Within transition-state theory on r²SCAN+rVV10, one Xe atom in amorphous SiO2 with one OH group to six Si (modelled as Si36O75H6) (at one cell's bottleneck, centred 1.1 Å from the nearest atom of the undisturbed glass, closest contact Xe to H 2.69 Å) (remark: not checked against measurements; the glass is a bond-switching model; uncertain by an order of magnitude or more; a real film may be far more permeable) is found to have a log10 of the permeability in mol/(m s Pa) (that cell's, dilute gas, 25 °C) of -37.4, a log10 of the permeability in mol/(m s Pa) (that cell's, dilute gas, 200 °C) of -28.9 and a log10 of the permeability in mol/(m s Pa) (that cell's, dilute gas, 400 °C) of -24.5.